First-principles data

compound & space group & method & result \\
\hline
InCl$_3$ & #12 & r2SCAN+rVV10 & electron effective mass 0.56 m_e \\
PbCs$_2$Br$_3$F & #71 & r2SCAN+rVV10 & electrons per atom (filled shells, Br 4p) 5.6; band centre from the valence band top (filled shells, Br 4p) -2.08 eV; electrons per atom (filled shells, F 2p) 5.7; band centre from the valence band top (filled shells, F 2p) -3.38 eV \\
PtNiV & #44 & r2SCAN & quadrupole coupling size (Ni) 9.52 MHz; highest NQR line (Ni) 5.19 MHz \\
AgBa$_2$SbO$_6$ & #87 & r2SCAN & bulk modulus 113 GPa \\
Fe14CoGa & Cmmm & r2SCAN & plasma frequency 4.80 eV; rms Fermi velocity 4.92 ×10⁵ m/s; resistivity times mean free path 12.8 ×10⁻¹⁶ Ω m²; lowest plasma frequency 4.68 eV; highest plasma frequency 5.02 eV; resistivity times mean free path along best axis 10.8 ×10⁻¹⁶ Ω m² \\
K2MgPuS4 & P2/m & HSE06 & calculated least direct gap 1.78 eV \\
MoNa$_4$O$_5$ & #2 & r2SCAN & bulk over shear modulus 1.43; longitudinal sound speed 5.42 km/s; transverse sound speed 3.26 km/s; mean sound speed 3.61 km/s; Debye temperature 463 K; minimum lattice thermal conductivity 1.2 W/(m K) \\
Pd$_4$Ti$_3$ & #148 & r2SCAN & field gradient Vzz (Ti) -1.69 ×10²¹ V/m²; field gradient's asymmetry (Ti) 0.12; quadrupole coupling size (Ti) 10.1 MHz; highest NQR line (Ti) 2.17 MHz \\